DFT results

* MgZnSn$_{2}$As$_{4}$ in I-4, #82, (121)-oriented surface: DFT-r2SCAN surface energy γ 0.71 J m⁻²
* Hf$_{2}$Al in I4/mcm, #140, (101)-oriented surface: DFT-r2SCAN surface energy γ 1.97 J m⁻²
* Ta$_{5}$P$_{6}$ in P6$_{3}$/mcm, #193, (11-23)-oriented surface: DFT-r2SCAN surface energy γ 1.14 J m⁻²
* GdHg5 in P-62m, (21-30) surface: DFT-r2SCAN surface energy γ 0.53 J m⁻²
* CoNi3Ge4 in Pm, (10-2) surface, no spin: DFT-PBEsol surface energy γ 1.77 J m⁻²
* NdGa3(BO3)4 in R32, (10-11) surface: DFT-r2SCAN surface energy γ 0.89 J m⁻²
* TiV$_{3}$C$_{2}$As$_{2}$ in P3m1, #156, (10-13)-oriented surface: DFT-r2SCAN surface energy γ 1.83 J m⁻²
* ZrTi$_{2}$O$_{6}$ in P1, #1, (010)-oriented surface: DFT-r2SCAN surface energy γ 1.10 J m⁻²
* Bi$_{2}$GeTe$_{4}$ in R3m, #160, (10-17)-oriented surface: r2SCAN+rVV10 (remark: may be polar) surface energy γ 0.43 J m⁻²
* Ni$_{2}$In$_{3}$ in P-3m1, #164, (01-12)-oriented surface, non-spin-polarized: DFT-r2SCAN surface energy γ 1.18 J m⁻²
* PtCd$_{2}$In in P6$_{3}$/mmc, #194, (10-13)-oriented surface: RPBE (remark: perhaps lowered by a distortion) surface energy γ 0.60 J m⁻²
* Mg$_{4}$Ga$_{8}$Sn$_{4}$AsN$_{15}$ in Cm, #8, (51-1)-oriented surface: DFT-r2SCAN (remark: may be polar) surface energy γ 1.47 J m⁻²
* Fe5Al4Si in C2/m, (10-2) surface: DFT-r2SCAN surface energy γ 1.78 J m⁻²
* Pt$_{17}$GeO$_{36}$ in P-3m1, #164, (0001)-oriented surface: r2SCAN+rVV10 surface energy γ 0.26 J m⁻²
* Y$_{3}$PtO in Cmcm, #63, (001)-oriented surface: r2SCAN+rVV10 surface energy γ 1.24 J m⁻²
* Ru$_{2}$IrO$_{6}$ in P321, #150, (0001)-oriented surface: DFT-r2SCAN surface energy γ 1.63 J m⁻²
* BaZnSiO$_{4}$ (barium zinc orthosilicate) in P6$_{3}$, #173, (11-21)-oriented surface: DFT-r2SCAN (remark: perhaps lowered by a distortion) surface energy γ 1.13 J m⁻²
* NiAs-type titanium(II) sulfide, (10-10)-oriented surface: DFT-r2SCAN surface energy γ 1.17 J m⁻²
* ZrTc$_{2}$ in P6$_{3}$/mmc, #194, (11-20)-oriented surface: DFT-r2SCAN surface energy γ 2.63 J m⁻²
* (001)-oriented Ag2CeSi2 surface in I4/mmm, no. 139: DFT-r2SCAN surface energy γ 1.22 J m⁻²
* Cd$_{2}$TiO$_{4}$ in Pbam, #55, (111)-oriented surface: DFT-r2SCAN surface energy γ 0.90 J m⁻²
* In$_{2}$TeSe in R3m, #160, (01-15)-oriented surface: DFT-r2SCAN (remark: may be polar) surface energy γ 0.39 J m⁻²
* TbBiSe$_{3}$ in R3m, #160, (11-20)-oriented surface: r2SCAN+D4 surface energy γ 0.73 J m⁻²
* ScNiP in Pnma, (100) surface, no spin: DFT-r2SCAN surface energy γ 2.00 J m⁻²